compound & symmetry & case & theory & result \\
\hline
cubic barium stannate & - & biaxially strained by +1% in the (111) plane & rigid-ion Morse (force field) & energy relative to the unstrained cell 2.717 meV/atom; mean in-plane stress, positive in tension 3.054 GPa \\
alpha-ThSi2-type LaSi2 & I41/amd & +6.75% shear strain between [110] and [001] & MACE-MPA-0 (machine-learned potential) & energy relative to the unstrained cell 15.23 meV/atom; shear stress 3.352 GPa \\